DFT results

| Formula | Symmetry | System | Method | Remark | Result |
|---|---|---|---|---|---|
| Pt$_2$Si | No. 139 | in tension along [001], other stresses relaxed | r2SCAN | not checked against measurements; approximate; only a few wavevectors were tested | true stress at the onset of the first instability (soft phonon mode) 23.5 GPa; nominal tensile strain at the onset of instability 17.0 % |
| PtAl$_2$ | No. 225 | fluorite-type structure, in shear on (111) along [11-2], other stresses relaxed | r2SCAN | not checked against measurements; approximate; only a few wavevectors were tested | ideal strength (true stress, limited by elastic instability) 7.41 GPa; engineering shear strain at the onset of instability 16.1 % |
| Ru | No. 194 | in biaxial tension in (11-20), equal strains in the plane, free along its normal | r2SCAN | not checked against measurements; approximate; only a few wavevectors were tested | true stress at the onset of the first instability (soft phonon mode) 34.6 GPa; equibiaxial engineering strain at the onset of instability 6.6 % |